Computed values

Li8Sb2Te (I4/mmm)
functional: the RPA on formation and cohesion (on r2SCAN's orbitals)
ACFDT-RPA formation energy: -0.853 eV atom⁻¹
RPA cohesive energy: 2.59 eV atom⁻¹

K2NiF4-type ZrBa2O4
functional: the RPA on formation and cohesion (on r2SCAN's orbitals)
remark: from hcp Zr
ACFDT-RPA formation energy: -3.39 eV atom⁻¹